First-principles data

crystal	symmetry	case	method	remark	result
HfTiCrN3	Imm2, orthorhombic	(010) face, 8.6 Å film	vdW-DF-cx	-	density of states within about 0.2 eV of the Fermi level 0.253 states/eV per atom; spin polarisation near the Fermi level -46.52 %; largest spin moment on one atom 3.121 μB
Pd2CaP2	I4/mmm, tetragonal	(100) face, 8.2 Å film	PBE	doubtful	density of states within about 0.2 eV of the Fermi level 0.362 states/eV per atom
Pt	Fm-3m	(110) surface, 4.2 Å film	RPBE+SOC	-	density of states within about 0.2 eV of the Fermi level 1.863 states/eV per atom
ReSi	P213	(001) surface, 9.5 Å film	r2SCAN+rVV10	-	density of states within about 0.2 eV of the Fermi level 0.528 states/eV per atom
Heusler AlMn2V	Fm-3m, cubic	(110) face, 8.1 Å film	PBEsol	doubtful	density of states within about 0.2 eV of the Fermi level 0.918 states/eV per atom; spin polarisation near the Fermi level -36.19 %; largest spin moment on one atom 2.414 μB
PdPtSi2	Pmc2_1, orthorhombic	(010) face, 12.2 Å film	vdW-DF	-	density of states within about 0.2 eV of the Fermi level 0.465 states/eV per atom
ZrLu	Cm, monoclinic	-	PBEsol	-	density of states within about 0.2 eV of the Fermi level 1.208 states/eV per atom
marcasite FeTe2	Pnnm	(001) surface, 7.8 Å film	vdW-DF-cx	doubtful	density of states within about 0.2 eV of the Fermi level 1.053 states/eV per atom